Simulation summary

YRhGa2 in Cmcm by r2SCAN+rVV10, from the Fermi surface => average unscreened plasma frequency 4.72 eV